DFT results

crystal & symmetry & system & method & computed E_gap [eV] & lab value \\
\hline
Ba3 La3 O9 Y1 & R3, No. 146 & - & HSE06 & 4.47 & - \\
F6 Li1 V1 & C2/m, No. 12 & - & EV93 & 3.24 & - \\
Al1 Co1 Ti1 & P6_3/mmc, No. 194 & - & PBEsol & 0.00 & - \\
Ta4WMo & - & (110) film, about 9 Å thick, with Fe for the outermost W & rev-vdW-DF2 & 0.00 & - \\
triiron silicide & P6_3/mmc, No. 194 & - & HSE06 & 0.00 & Fe3Si (Fm-3m): band gap 0 eV (metallic, no gap) \\
SrCo2Ga2 & I4/mmm & - & HISS & 0.00 & - \\
Mo1 Sn5 (1 0 0) & I4/mcm, No. 140 & 10.7 Å thick film & HSEsol & 0.00 & - \\
2H-tungsten telluride & - & two-dimensional crystal, 4 monolayers & PBE0@PBE & 1.96 & WTe2 (1T', 6-layer polytype): band gap 0.06 eV (quantum spin Hall monolayer on bilayer graphene/6H-SiC, ARPES) \\
Hg1 K2 Se4 Sn1 & I-42m, No. 121 & - & MS1 & 2.01 & Hg1 K2 Se4 Sn1 (tetragonal): band gap 2.01 eV \\
Si6 V2 W1 (0 0 1) & C222, No. 21 & 6.4 Å thick film & HSE06 & 0.00 & - \\
SrCa2Mg2Ga2 & R-3m & (11-20) surface, 9.7 Å film & r2SCAN & 0.00 & - \\
Cu1 Se1 Te1 & P2_13, No. 198 & - & BLYP & 0.00 & Cu1 Se1 Te1 (phase not stated): band gap 0 eV (a metal, no gap) \\